DFT results

Langmuir–Hinshelwood step acac(ad) + O(ad) → CH3C(O)CHC(CH2)O(ad) + OH(ad) on Cu(111), acac: acetylacetonate
functional: harmonic transition-state theory on rev-vdW-DF2
remark: this method missed its lab check on barriers
log10 of the backward rate constant in site⁻¹ s⁻¹ at 300 °C and unit coverages: 8.2

elementary step cyclo[CCH(O)CHCHCH]* → cyclo[CCCH(O)CHCH]* + H* on the Ru(10-15) surface
functional: optB88-vdW//rev-vdW-DF2
remark: not checked against measurements
reaction energy with each species adsorbed separately: -0.08 eV

the gas-phase addition CrO2Cl2 + NH3 → CrO(NH2)(OH)Cl2
functional: PBE0-D3(BJ)//ωB97X-D3(BJ)
remark: not checked against measurements; a species has a lower, rearranged form
ΔH of reaction at 298 K: 77.3 kJ/mol

interstitial O at the coincidence interface of Si-terminated CoSi2(111) with Ru(0001), one solute atom per 0.86 nm², matched at 7:13 surface cells, rotated by 5.2°, Ru strained by 2% and 2%
functional: RPBE
remark: the same calculation in r2SCAN missed its lab check; an idealized interface, with no sites tried inside the Ru; the conductor would break within itself first
ΔW_sep per solute atom (Rice-Wang), solute on the Ru fracture surface, negative for embrittlement: -1.36 eV